ScZrAuZn (space group Pmm2) was studied in r2SCAN meta-GGA, where its electron occupation of the 3d subshell per scandium atom equals 2.0, its Sc 3d-band center vs. EF (occupied states) equals -2.09 eV, its electron occupation of the 4d subshell per zirconium atom equals 3.3, its Zr 4d-band center vs. EF (occupied states) equals -1.85 eV, its electron occupation of the 5d subshell per gold atom equals 9.5 and its Au 5d-band center vs. EF (occupied states) equals -5.26 eV.